{"formula": "Cs₂CuAuCl₆(100) surface", "sg": "#139", "case": "3.6 Å film", "xc": "r2SCAN+SOC", "surface energy [J/m²]": 0.2}
{"formula": "SmCoSb₂(100) surface", "sg": "#129", "case": "8.6 Å film", "xc": "PBEsol", "surface energy [J/m²]": 0.9}
{"formula": "Cd2Zn3STe4", "sg": "R3m", "case": "(11-20) surface, 4.3 Å film", "xc": "LDA", "remark": "doubtful: it includes the strain energy of another functional's geometry", "surface energy [J/m²]": 0.3}
{"formula": "filled β-Mn-type Mo₃Pd₂N(001) surface", "case": "6.8 Å film", "xc": "r²SCAN", "surface energy [J/m²]": 2.7}
{"formula": "Y₂PtTe(112̄0) surface", "sg": "#166", "case": "6.1 Å film", "xc": "HSE06", "remark": "doubtful: it includes the strain energy of another functional's geometry", "surface energy [J/m²]": 0.9}
{"formula": "CdZn₂Se₃(101̄0) surface", "sg": "#157", "case": "12.2 Å film", "xc": "PET-OMAD-S (machine-learned potential)", "surface energy [J/m²]": 0.3}
{"formula": "LaRhPdIn₂(100) surface", "sg": "#129", "case": "6.8 Å film", "xc": "PET-OMAD-S (machine-learned potential)", "surface energy [J/m²]": 1.0}
{"formula": "Fe2Co", "sg": "P-3m1", "case": "(10-10) surface, 3.4 Å film", "xc": "PBEsol", "surface energy [J/m²]": 2.9}
{"formula": "Sc₂Fe₃Cu(101̄0) surface", "sg": "#194", "case": "12.5 Å film", "xc": "r2SCAN+rVV10", "remark": "doubtful: it includes the strain energy of another functional's geometry", "surface energy [J/m²]": 2.0}
{"formula": "Ni6Ga8Al", "sg": "R-3", "case": "(0001) surface, 9.7 Å film", "xc": "PBEsol", "surface energy [J/m²]": 1.6}
{"formula": "CdHgTe2", "sg": "Pnma", "case": "(001) surface, 12.1 Å film", "xc": "PET-OMAD-S (machine-learned potential)", "surface energy [J/m²]": 0.3}
{"formula": "La₄GaSb(100) surface", "sg": "#15", "case": "8.2 Å film", "xc": "MACE-MPA-0 (machine-learned potential)", "surface energy [J/m²]": 0.8}
{"formula": "SrRu2O6", "sg": "P-31m", "case": "(11-20) surface, 5.2 Å film", "xc": "r²SCAN", "surface energy [J/m²]": 0.7}
{"formula": "VCrRuGa", "sg": "F-43m", "case": "(110) surface, 8.4 Å film", "xc": "r²SCAN", "remark": "doubtful: it includes the strain energy of another functional's geometry", "surface energy [J/m²]": 2.1}
{"formula": "Ni₂AgCuAl₆(112̄0) surface", "sg": "#156", "case": "4.1 Å film", "xc": "HSE06", "remark": "doubtful: it includes the strain energy of another functional's geometry", "surface energy [J/m²]": 1.3}
{"formula": "ScSbTe", "sg": "I4/mmm", "case": "(100) surface, 8.3 Å film", "xc": "PET-OMAD-S (machine-learned potential)", "surface energy [J/m²]": 0.6}